Computed values

With transition-state theory on HSE06-D3(BJ)//r2SCAN+rVV10, we obtain for MoO2Cl2 adsorbed on chlorinated m-HfO2(-111) (2.3 terminal Cl/nm², 6.9 bridging Cl/nm²) (surface cell area 1.31 nm²) (remark: not checked against measurements; includes the strain of a crowded layer) a log10 of the molecular desorption rate constant in s⁻¹ at 150 °C of 10.0, a log10 of the molecular desorption rate constant in s⁻¹ at 250 °C of 11.3, a log10 of the molecular desorption rate constant in s⁻¹ at 350 °C of 12.1 and a log10 of the molecular desorption rate constant in s⁻¹ at 450 °C of 12.7.